DFT results

We ran r2SCAN+rVV10 on CaH<sub>3</sub>SBr<sub>3</sub> (space group Cm) and found that its formation energy is -1.01 eV/atom.